Computed values

When hydroxylborite (Mg₃BO₆H₃) is calculated with r²SCAN, the ω_LO,max is 3806 cm^-1.
We ran r²SCAN on SiO₂ (No. 20) and found that its ω_LO,max is 1284 cm^-1.
When BaCuSe₂O₈ (No. 2) is calculated with r2SCAN and HSE06, the ω_LO,max is 928 cm^-1.
When BiSbTeSe₂ (No. 160) is calculated with r2SCAN and r2SCAN+rVV10, the ω_LO,max is 189 cm^-1.
We ran r²SCAN on Ag3MoO3F3 (R3) and found that its ω_LO,max is 862 cm^-1.
We ran r2SCAN and PBEsol+U on V₂ZrSe₄ (No. 8) and found that its ω_LO,max is 283 cm^-1.
When CsTaB2O6 (Pmn21) is calculated with r²SCAN, the ω_LO,max is 1533 cm^-1.